Simulation summary

An O atom (bonded to 1 In, 1 Ga and 1 Zn; 2.33 Å from the defect) at interstitial H (charge +1; as a hydroxyl; nearest metals Ga at 2.4 Å, Zn at 2.4 Å, Zn at 2.5 Å, Zn at 2.8 Å and Ga at 2.9 Å) in non-crystalline InGaZnO$_{4}$ was studied in LAK on r2SCAN geometries (remark: such values missed their lab check; a learned potential made the glass), where its ¹⁷O QCC (C_Q) equals 4.67 MHz. Within HSE06 on r2SCAN geometries, an O atom (bonded to 2 In and 2 Zn; 3.36 Å from the defect) at interstitial H (charge +1; as a hydroxyl; nearest metals Zn at 2.4 Å, In at 2.7 Å, In at 2.7 Å, Zn at 2.8 Å and In at 2.9 Å) in amorphous In-Zn oxide (In:Zn = 2:1) (remark: such values missed their lab check; a learned potential made the glass; includes a lasting rearrangement of the glass) is found to have a ¹⁷O QCC (C_Q) of -3.59 MHz.